{"compound": "SiHF3/Mo(321) adsorption system", "method": "detailed balance with unit sticking on optB88-vdW//rev-vdW-DF2", "remark": "the same calculation in rev-vdW-DF2 missed its lab check on binding energies; some starts fell apart, so it may be short-lived", "log10 k_des(200 °C) in s⁻¹": 11.4, "log10 k_des(300 °C) in s⁻¹": 12.0, "log10 k_des(400 °C) in s⁻¹": 12.4}